DFT results

HSE12 gives Au₃Cu₈ (C2/m) an electronic DOS in a window of about ±0.4 eV centered on the Fermi energy of 0.216 states/eV per atom.